First-principles data

r2SCAN+rVV10 run on Hf2CrN [P6_3/mmc] (remark: not the ground state) finished: V/N = 15.2 A^3/atom
r²SCAN run on Mn4Rh4BiSb3 [P-43m] finished: ρ_calc = 8.650 g cm⁻³, ⟨dNN⟩ = 2.638 angstrom, unit-cell edge length a = 6.140 angstrom, Sb–neighbour distance averaged over the 4 closest atoms = 2.638 angstrom, Bi–neighbour distance averaged over the 4 closest atoms = 2.722 angstrom
r²SCAN run on ZnSnCl6 [R-3] finished: lowest q = 0 optical phonon frequency ν_opt (minus sign if imaginary) = 66.07 1/cm, mean high-frequency relative permittivity = 3.957, mean long-wavelength refractive index = 1.989
HSE run on TaTiZnGa [I-4m2] (remark: without LO-TO splitting) finished: highest phonon wavenumber at q = 0 (without LO–TO splitting) = 273 1/cm
r2SCAN+D3(BJ) run on InN [R3m] finished: E_f = -0.13 eV atom⁻¹; vs measured: InN (P63mc): formation enthalpy -4.8 kcal/mol (298 K)
HSE run on MoTlOCl4 [C2] finished: maximum spin magnetic moment on a single atom = 0.860 μB
LDA run on GaAl3N2As2 [P3m1], on the lattice of GaAl3N2P2 finished: mean density of states in a window of roughly ±0.2 eV centred on EF = 0.081 states/eV per atom
GGA-PBEsol run on Y4CuZn2Al [R-3m] finished: lowest q = 0 optical phonon frequency ν_opt (minus sign if imaginary) = 79.58 1/cm, phonon-induced electrical resistivity parallel to the basal plane at room temperature = 83.05 uOhm cm, phonon-limited resistivity along the c axis at room temperature = 89.08 uOhm cm, electron-phonon coupling strength λ = 0.657, electronic MFP λe (T = 300 K) = 2.127 nm
AM05 run on magnesium titanate [C2/m] (remark: doubtful) finished: electron effective mass = 1.55 m0
PET-OMat-S (machine-learned potential) run on W5Cr [P4/mmm] finished: lowest q = 0 optical phonon frequency ν_opt (minus sign if imaginary) = 85.26 1/cm
LDA run on Cs2SeSO5 [P1] finished: E_f = -1.60 eV atom⁻¹
GGA-PBEsol run on Na2TaSBr5 [I4mm] (remark: doubtful) finished: orientationally averaged effective hole mass (harmonic average) = 1.293 m0
r2SCAN+SOC run on Nb2Ga [I4/mmm] finished: E_f = -0.24 eV atom⁻¹
rSCAN run on NaBeP [P4/nmm] finished: orientationally averaged effective hole mass (harmonic average) = 0.379 m0
HSE12s run on HfMoS3Te [P3m1] finished: computed E_gap = 0.00 eV
r²SCAN run on InGa3PSb3 [Pmm2] finished: ρ_calc = 5.345 g cm⁻³, ⟨dNN⟩ = 2.595 angstrom, unit-cell edge length a = 4.284 angstrom, length of lattice vector b = 4.286 angstrom, lattice parameter c = 12.18 angstrom, avg. NN distance at the Ga site (4 neighbors) = 2.585 angstrom